Q: What does r²SCAN give for Cu2InLaO5 in Pnma, No. 62?
A: The calculated direct gap E_g^dir is 1.37 eV.

Task: estimate the r²SCAN+rVV10 result for Cr2IrSe5 in P2/c, No. 13.
Answer: ρ 7.14 g/cm^3, energy relative to the most stable decomposition products 95 meV atom⁻¹, atomisation energy per atom 4.16 eV/atom and D(E_F) 0.38 per eV per atom

Task: estimate the r²SCAN+rVV10 result for AlBi2Ge5 in P1, No. 1.
Answer: ρ 6.78 g/cm^3, energy relative to the most stable decomposition products 58 meV atom⁻¹, atomisation energy per atom 3.58 eV/atom and D(E_F) 0.21 per eV per atom

Q: What does r²SCAN give for MgPt in P213, No. 198?
A: The average volume per atom is 16 Å³/atom.

Q: What does G0W0@HSE06 give for Cd3Cu2O5 in Immm, No. 71?
A: The smallest same-spin direct gap from G0W0 on top of HSE06 is 2.51 eV, the splitting between majority- and minority-spin conduction band edges in HSE06-based G0W0 is 0.00 eV, the HSE06+G0W0 band gap is 1.85 eV and the energy separation between spin-up and spin-down valence band maxima from one-shot GW on HSE06 is 0.00 eV.

Q: What does r²SCAN+rVV10 give for La2Th3 in R-3m?
A: The ρ is 9.83 g/cm^3, the energy relative to the most stable decomposition products is 38 meV atom⁻¹, the atomisation energy per atom is 5.47 eV/atom and the D(E_F) is 1.34 per eV per atom.

Task: estimate the r²SCAN result for FKO5SrV2 in P4/mmm, No. 123.
Answer: ρ 4.73 g/cm^3, energy relative to the most stable decomposition products 70 meV atom⁻¹, atomisation energy per atom 5.59 eV/atom and D(E_F) 0.20 per eV per atom

Task: estimate the r²SCAN result for ilmenite-type CuO3V(0001) in R-3, No. 148.
Answer: IP 4.8 eV

Q: What does r²SCAN give for AsRuTa(1 0 0) in Pnma, No. 62?
A: The work function is 4.3 eV.

Task: estimate the r²SCAN+rVV10 result for Ga2Se2Te in Cc, No. 9.
Answer: formation energy from the elements -0.6 eV/atom

Q: What does r²SCAN give for Ba4CoFeN4 in Cm (remark: the magnetic order is undecided)?
A: The total magnetic moment per atom is 0.0 μB/atom.

Task: estimate the r²SCAN+DMFT at 600 K with a fixed double counting, paramagnetic result for CrMn3Nb12 in Fm-3, No. 202 (double counting: fixed, bands: r2scan, kelvin: 600).
Answer: charge gap of the paramagnetic DMFT solution 0.0 eV, DMFT mass enhancement 1.48, Sommerfeld constant per formula unit calculated within DMFT 67.2 mJ/(mol K²), largest long-lived local moment along one axis in paramagnetic DMFT 1.22 μB and maximum DMFT instantaneous local moment √⟨m_z²⟩ 2.42 μB

Q: What does r²SCAN+U give for CaAgCoF6 in C2/c?
A: The average volume per atom is 14 Å³/atom.

Task: estimate the r²SCAN+rVV10 result for Cr4P3Sb2 in Pmn21, No. 31 (remark: the magnetic order is undecided).
Answer: largest atomic magnetic moment 3.19 μB, Fermi-level spin polarization magnitude 27 % and FM stabilisation energy against the most favourable competing order -52 meV per magnetic atom

Q: What does r²SCAN+rVV10 give for Cu4NiP2 in P4/mmm, No. 123?
A: The ρ is 7.29 g/cm^3, the energy relative to the most stable decomposition products is 220 meV atom⁻¹, the atomisation energy per atom is 4.05 eV/atom and the D(E_F) is 0.41 per eV per atom.

Task: estimate the r²SCAN+U result for GaNiO3 in R3m, No. 160.
Answer: average volume per atom 10 Å³/atom

Task: estimate the r²SCAN result for Li4N3Sb(0 1 0) in Ibca, No. 73 (remark: may be polar).
Answer: E_surf 1.6 J/m2

Q: What does AMSET (on r²SCAN's bands) give for ordered In0.375Al0.625As in Pm, No. 6?
A: The electron mobility (μ_e) of the cell's absorber is 902.0 cm² V⁻¹ s⁻¹ and the μ_p in the cell is 167.8 cm² V⁻¹ s⁻¹.

Q: What does HSEsol give for K2Na6RbSb3 in P-3m1, No. 164?
A: The total magnetic moment per atom is 0.0 μB/atom.

Q: What does GGA-PBEsol give for Hf4Pd in I4/mmm?
A: The formation energy from the elements is -0.3 eV/atom.

Task: estimate the r²SCAN result for TiMo2In in F-43m.
Answer: total magnetic moment per atom 0.0 μB/atom

Q: What does r²SCAN+U give for O6Ru3Ti in P-1, No. 2?
A: The formation energy from the elements is -1.7 eV/atom.

Task: estimate the r²SCAN result for MnN2W in R3m, No. 160.
Answer: average volume per atom 11 Å³/atom

Q: What does r²SCAN+U+rVV10 give for BiNiO6Y2 in P-1, No. 2?
A: The ρ is 7.07 g/cm^3, the energy relative to the most stable decomposition products is 131 meV atom⁻¹ and the D(E_F) is 0.07 per eV per atom.

Task: estimate the r²SCAN+rVV10 result for CrP4Sn3 in P-1, No. 2.
Answer: average volume per atom 20 Å³/atom

Q: What does r²SCAN give for Ag4CdFe2O8Ti in C2/m, No. 12?
A: The FM stabilisation energy against the most favourable competing order is -46 meV per magnetic atom.

Q: What does r²SCAN give for HgMnS2 in I-42d, No. 122?
A: The formation energy from the elements is -0.7 eV/atom.

Q: What does r²SCAN+rVV10 give for BiMg3O5 in P63/mmc, No. 194?
A: The average volume per atom is 12 Å³/atom.

Q: What does r²SCAN+U give for CdMn3Ti2O8 in Imm2?
A: The energy relative to the most stable decomposition products is 37 meV atom⁻¹.

Task: estimate the r²SCAN result for GaO4Tc in I41md, No. 109 (remark: the magnetic order is undecided).
Answer: largest atomic magnetic moment 1.15 μB, J_s 0.37 T, Fermi-level spin polarization magnitude 100 % and FM stabilisation energy against the most favourable competing order 2 meV per magnetic atom

Q: What does r²SCAN give for AgCu2In3 in P6/mmm, No. 191?
A: The average volume per atom is 20 Å³/atom.

Task: estimate the r²SCAN+rVV10 result for Sb2SrTe4 in Pnma, No. 62.
Answer: average volume per atom 34 Å³/atom